DFT results

Task: estimate the ωB97X-D3(BJ) result for the gas-phase oxygen transfer Cu(hfac) + N2O → CuO(hfac) + N2 (hfac: hexafluoroacetylacetonate).
Answer: Hirshfeld partial charge on the Cu atom of the first reactant 0.47 e, N–O bond length (reacting bond, second reactant) 1.18 Å, Mayer bond order of the reacting N-O bond in the second reactant 1.74 and N Hirshfeld charge (reaction site, second reactant) 0.22 e